[r2SCAN] TaV2 (space group I4/mmm): density = 10.51 g/cm³, mean distance to the nearest neighbour = 2.624 Å, lattice constant a = 3.076 Å, lattice constant c = 9.444 Å, mean distance from the Ta site to its 14 nearest neighbours = 2.886 Å